Task: estimate the LAK ΔSCF on r2SCAN geometries result for an O atom (of a hydroxyl; neighbours Ga at 1.92 Å (which has 4 O), Ga at 1.93 Å (5 O); H at 0.968 Å; 0.97 Å from the defect) at interstitial H (charge +1; as a hydroxyl; nearest metals Ga at 2.5 Å, Ga at 2.6 Å, Ga at 2.9 Å, Ga at 3.0 Å and Ga at 3.3 Å) in amorphous Ga2O3 (a-Ga2O3) (remark: a learned potential made the glass; without the cell's charged background, about 0.2 eV higher per unit of positive charge).
Answer: XPS chemical shift ΔE_b of the O 1s level relative to its mean in the defect-free film 2.05 eV